DFT results

With transition-state theory on r²SCAN+rVV10, we obtain for tetrakis(dimethylamido)hafnium adsorbed on a full inhibitor layer of 1,3-dimethylimidazol-2-ylidene (bound by IMe + H* → C5H9N2*; 0.8 per nm²) on amorphous HfO2 with 6.7×10¹⁴ OH/cm² (in-plane cell area 1.19 nm², pressure of the gas 10 Pa) (remark: not checked against measurements; crowded by its periodic images; one patch of a glass that a learned potential made; with estimated vibrations) a lg θeq for molecular adsorption at 250 °C, with no reactions considered of -1.7.